Calculated properties

1. CaPbZrTiO6 in Pmm2: PBEsol (remark: doubtful) mean electron mass 0.82 m_e
2. SrSc2HfO6 in Imm2, +1.5% biaxial strain in the (001) plane: r2SCAN+rVV10 mean electron mass 1.43 m_e
3. ferroelectric NaNO2, +2% uniaxial strain along [010]: SCAN mean electron mass 3.07 m_e
4. PbBi2Se4, sheet: SCAN mean electron mass 0.12 m_e